Calculated properties

Compound	Space group	Functional	Calculated band gap [eV]
K4Ca2Cd2BiSb3	Fmm2	r2SCAN meta-GGA	0.96
Sn3C	Imm2	HSE06 hybrid DFT	0.00